Calculated properties

When As in place of one Ir atom 3.8 Å below the Ir(100) surface is calculated with BEEF-vdW on rescaled rev-vdW-DF2 geometries (remark: the same calculation in rev-vdW-DF2 missed its lab check on pure metals; the real surface reconstructs, unlike this one), the substitutional incorporation energy (As source: gaseous AsH3 minus 3/2 H2, Ir sink: crystalline Ir) is 0.76 eV.
When a single F-for-Ni substitution (site depth 3.8 Å) in Ni-terminated δ-Ni2Si(100) (axes b < a < c, F relaxes off the site) is calculated with rev-vdW-DF2 (remark: this method missed its lab check on pure metals; the clean slab may be magnetic), the E_sub (F from HF(g) − ½ H2(g), Ni to FM bulk Ni) is 2.61 eV.
When a single platinum solute atom on a substitutional site 1.8 Å below the (100) surface of copper is calculated with r²SCAN+rVV10 on rescaled rev-vdW-DF2 geometries (remark: the same calculation in rev-vdW-DF2 missed its lab check on pure metals), the reaction energy ΔE for host + Pt(s) → Pt-substituted host + Cu(s) is -0.55 eV and the energy of the impurity at this site relative to the same kind of site 5.4 Å deep (negative means more stable here) is 0.07 eV.
We ran BEEF-vdW on rescaled rev-vdW-DF2 geometries on substitutional F at the Ni site 4.0 Å below the Ni/Si-terminated NiSi(111) surface (axes b < a < c, F relaxes off the site) (remark: the same calculation in rev-vdW-DF2 missed its lab check on pure metals) and found that its E_sub (F from HF(g) − ½ H2(g), Ni to FM bulk Ni) is 3.25 eV.
We ran BEEF-vdW on rescaled rev-vdW-DF2 geometries on a single copper solute atom on a substitutional site 4.6 Å below the (10-10) surface of ruthenium (remark: the same calculation in rev-vdW-DF2 missed its lab check on pure metals) and found that its reaction energy ΔE for host + Cu(s) → Cu-substituted host + Ru(s) is 0.81 eV.
We ran r²SCAN+rVV10 on rescaled rev-vdW-DF2 geometries on C in place of one Si atom in the top plane of the Si-terminated MnP-type RhSi(011) surface (axes b < a < c) (remark: the same calculation in rev-vdW-DF2 missed its lab check on pure metals) and found that its ΔE_sub for C replacing Si, with μ(C) = E(CH4, gas) − 2 E(H2, gas) and μ(Si) = E(solid Si) per atom is 4.47 eV and its energy of the impurity at this site relative to the same kind of site 4.2 Å deep (negative means more stable here) is -0.81 eV.
When Sn in place of one Mo atom in the top plane of the Mo(110) surface is calculated with RPBE on rescaled rev-vdW-DF2 geometries (remark: the same calculation in rev-vdW-DF2 missed its lab check on pure metals), the E_sub (Sn replacing Mo, solid α-Sn and solid Mo references) is -1.49 eV and the energy of the impurity at this site relative to the same kind of site 4.4 Å deep (negative means more stable here) is -2.25 eV.
When tin incorporated at one Si lattice site 3.1 Å beneath the Si-terminated (111) surface of TiSi2 (C54) (axes a < b < c) is calculated with BEEF-vdW on rescaled rev-vdW-DF2 geometries (remark: the same calculation in rev-vdW-DF2 missed its lab check on pure metals; the clean surface is partly reconstructed), the E_sub (Sn replacing Si, solid α-Sn and solid Si references) is 1.43 eV and the energy of the impurity at this site relative to the same kind of site 4.4 Å deep (negative means more stable here) is -0.09 eV.
When substitutional W at the Co site 0.9 Å below the Co/Si-terminated CoSi(100) surface is calculated with BEEF-vdW on rescaled rev-vdW-DF2 geometries (remark: the same calculation in rev-vdW-DF2 missed its lab check on pure metals; the clean slab may be magnetic), the substitution energy of W for Co relative to solid W and ferromagnetic bulk Co is 1.56 eV.
When Ni substituting for one Al atom in the outermost atomic layer of Al-terminated θ-CuAl2(001) is calculated with BEEF-vdW on rescaled rev-vdW-DF2 geometries (remark: the same calculation in rev-vdW-DF2 missed its lab check on pure metals), the substitutional defect formation energy E_f (μ_Ni from ferromagnetic bulk Ni, μ_Al from bulk Al) is -0.18 eV and the energy of the impurity at this site relative to the same kind of site 4.7 Å deep (negative means more stable here) is -0.08 eV.
When platinum replacing one host atom in the outermost plane of the niobium (110) surface is calculated with rev-vdW-DF2 (remark: this method missed its lab check on pure metals), the reaction energy ΔE for host + Pt(s) → Pt-substituted host + Nb(s) is -1.76 eV and the energy of the impurity at this site relative to the same kind of site 4.6 Å deep (negative means more stable here) is 0.16 eV.
When Zn in place of one Si atom 1.4 Å below the Si-terminated NiSi2(111) surface is calculated with BEEF-vdW on rescaled rev-vdW-DF2 geometries (remark: the same calculation in rev-vdW-DF2 missed its lab check on pure metals), the reaction energy ΔE for host + Zn(s) → Zn-substituted host + Si(s) is 0.16 eV and the energy of the impurity at this site relative to the same kind of site 4.6 Å deep (negative means more stable here) is 0.44 eV.
When Al in place of one Si atom in the top plane of the Si/Ti-terminated Ti5Si3(0001) surface is calculated with rev-vdW-DF2 (remark: this method missed its lab check on pure metals), the reaction energy ΔE for host + Al(s) → Al-substituted host + Si(s) is 1.27 eV and the energy of the impurity at this site relative to the same kind of site 5.1 Å deep (negative means more stable here) is -0.09 eV.
We ran BEEF-vdW on rescaled rev-vdW-DF2 geometries on nickel incorporated at one Si lattice site 0.5 Å beneath the Si-terminated (112) surface of WSi2 (tetragonal) (remark: the same calculation in rev-vdW-DF2 missed its lab check on pure metals) and found that its substitutional defect formation energy E_f (μ_Ni from ferromagnetic bulk Ni, μ_Si from bulk Si) is -0.10 eV and its energy of the impurity at this site relative to the same kind of site 4.4 Å deep (negative means more stable here) is -1.52 eV.
We ran r²SCAN+rVV10 on rescaled rev-vdW-DF2 geometries on Ta in place of one Al atom 2.2 Å below the Al/Rh-terminated RhAl(110) surface (remark: the same calculation in rev-vdW-DF2 missed its lab check on pure metals) and found that its reaction energy ΔE for host + Ta(s) → Ta-substituted host + Al(s) is 1.12 eV and its energy of the impurity at this site relative to the same kind of site 4.3 Å deep (negative means more stable here) is -0.53 eV.
When Sn in place of one Si atom 2.7 Å below the Si-terminated IrSi(011) surface (axes b < a < c) is calculated with r²SCAN+rVV10 on rescaled rev-vdW-DF2 geometries (remark: the same calculation in rev-vdW-DF2 missed its lab check on pure metals), the E_sub (Sn replacing Si, solid α-Sn and solid Si references) is 1.52 eV.
We ran r²SCAN+rVV10 on rescaled rev-vdW-DF2 geometries on Ge in place of one Si atom 4.2 Å below the Ru/Si-terminated CsCl-type RuSi(110) surface (remark: the same calculation in rev-vdW-DF2 missed its lab check on pure metals) and found that its reaction energy ΔE for host + Ge(s) → Ge-substituted host + Si(s) is 1.00 eV.
When substitutional Mg at the Al site 2.5 Å below the Al/Sc-terminated Al3Sc(111) surface is calculated with RPBE on rescaled rev-vdW-DF2 geometries (remark: the same calculation in rev-vdW-DF2 missed its lab check on pure metals), the reaction energy ΔE for host + Mg(s) → Mg-substituted host + Al(s) is 0.63 eV and the energy of the impurity at this site relative to the same kind of site 4.9 Å deep (negative means more stable here) is 0.07 eV.
When Na-for-Ta substitution in amorphous Ta50Si20N30 (mean over sites) is calculated with r2SCAN meta-GGA (remark: not checked against measurements; a learned potential made the glass), the substitutional energy with respect to bulk sodium and bulk tantalum is 1.72 eV.
When O in place of one Co atom in the top plane of the Co/Si-terminated CoSi2(110) surface (O relaxes off the site) is calculated with BEEF-vdW on rescaled rev-vdW-DF2 geometries (remark: the same calculation in rev-vdW-DF2 missed its lab check on pure metals), the ΔE_subst with H2O(g) → O + H2(g) as the O source and ferromagnetic Co(s) as the Co sink is 0.20 eV and the energy of the impurity at this site relative to the same kind of site 3.8 Å deep (negative means more stable here) is -1.72 eV.
We ran BEEF-vdW on rescaled rev-vdW-DF2 geometries on tungsten replacing one host atom in the outermost plane of the rhodium (110) surface (remark: the same calculation in rev-vdW-DF2 missed its lab check on pure metals) and found that its reaction energy ΔE for host + W(s) → W-substituted host + Rh(s) is -0.22 eV and its energy of the impurity at this site relative to the same kind of site 5.2 Å deep (negative means more stable here) is 0.83 eV.
When one Sb atom filling a single Ir vacancy 2.3 Å beneath the Al/Ir-terminated (110) facet of IrAl is calculated with BEEF-vdW on rescaled rev-vdW-DF2 geometries (remark: the same calculation in rev-vdW-DF2 missed its lab check on pure metals), the substitutional incorporation energy (Sb source: gaseous SbH3 minus 3/2 H2, Ir sink: crystalline Ir) is 2.18 eV and the energy of the impurity at this site relative to the same kind of site 4.4 Å deep (negative means more stable here) is -1.22 eV.
We ran r²SCAN+rVV10 on rescaled rev-vdW-DF2 geometries on a single P-for-Al substitution in the terminating Al plane of Al3Ta(110) (remark: the same calculation in rev-vdW-DF2 missed its lab check on pure metals) and found that its substitutional incorporation energy (P source: gaseous PH3 minus 3/2 H2, Al sink: crystalline Al) is -0.43 eV and its energy of the impurity at this site relative to the same kind of site 5.3 Å deep (negative means more stable here) is -1.11 eV.
When a single ruthenium solute atom on a substitutional site 4.4 Å below the (110) surface of tungsten is calculated with BEEF-vdW on rescaled rev-vdW-DF2 geometries (remark: the same calculation in rev-vdW-DF2 missed its lab check on pure metals), the reaction energy ΔE for host + Ru(s) → Ru-substituted host + W(s) is 0.77 eV.
When the In_Ru defect 1.3 Å beneath the Al-terminated (100) surface of RuAl is calculated with rev-vdW-DF2 (remark: this method missed its lab check on pure metals), the substitutional incorporation energy (In source: gaseous InH3 minus 3/2 H2, Ru sink: crystalline Ru) is 0.09 eV and the energy of the impurity at this site relative to the same kind of site 4.3 Å deep (negative means more stable here) is 1.08 eV.
We ran RPBE on r²SCAN geometries on In-for-Ta substitution in amorphous TaN (mean over sites) (remark: not checked against measurements; a learned potential made the glass) and found that its substitutional energy with respect to bulk indium and bulk tantalum is 3.21 eV.
When the Sn_Ti defect 1.3 Å beneath the Al-terminated (110) surface of Al3Ti (Sn relaxes off the site) is calculated with BEEF-vdW on rescaled rev-vdW-DF2 geometries (remark: the same calculation in rev-vdW-DF2 missed its lab check on pure metals), the E_sub (Sn replacing Ti, solid α-Sn and solid Ti references) is 1.74 eV and the energy of the impurity at this site relative to the same kind of site 4.0 Å deep (negative means more stable here) is -0.73 eV.
We ran RPBE on rescaled rev-vdW-DF2 geometries on substitutional As at the Si site 5.0 Å below the Si/Ti-terminated TiSi(210) surface (axes b < c < a) (remark: the same calculation in rev-vdW-DF2 missed its lab check on pure metals) and found that its substitutional incorporation energy (As source: gaseous AsH3 minus 3/2 H2, Si sink: crystalline Si) is 0.00 eV.
When fluorine incorporated at one Si lattice site 4.4 Å beneath the Si-terminated (112) surface of MoSi2 (tetragonal) is calculated with r²SCAN+rVV10 on rescaled rev-vdW-DF2 geometries (remark: the same calculation in rev-vdW-DF2 missed its lab check on pure metals), the energy to replace one silicon atom with fluorine, referred to gaseous HF less half a molecule of H2 and to solid silicon is 3.47 eV.
We ran RPBE on rescaled rev-vdW-DF2 geometries on one P atom filling a single Ni vacancy 2.1 Å beneath the Al/Ni-terminated (110) facet of NiAl (remark: the same calculation in rev-vdW-DF2 missed its lab check on pure metals) and found that its substitution energy of P for Ni (P referenced to gas-phase PH3 minus 3/2 H2, Ni to ferromagnetic bulk Ni) is 1.74 eV and its energy of the impurity at this site relative to the same kind of site 4.2 Å deep (negative means more stable here) is -0.56 eV.
We ran BEEF-vdW on rescaled rev-vdW-DF2 geometries on a single titanium solute atom on a substitutional site 2.4 Å below the (111) surface of aluminum (remark: the same calculation in rev-vdW-DF2 missed its lab check on pure metals) and found that its reaction energy ΔE for host + Ti(s) → Ti-substituted host + Al(s) is -1.02 eV and its energy of the impurity at this site relative to the same kind of site 4.7 Å deep (negative means more stable here) is 0.24 eV.
When Zn substituting for one Al atom at a depth of 5.5 Å in Al-terminated γ-TiAl(110) (indices of the four-atom cell) is calculated with BEEF-vdW on rescaled rev-vdW-DF2 geometries (remark: the same calculation in rev-vdW-DF2 missed its lab check on pure metals), the reaction energy ΔE for host + Zn(s) → Zn-substituted host + Al(s) is 0.47 eV.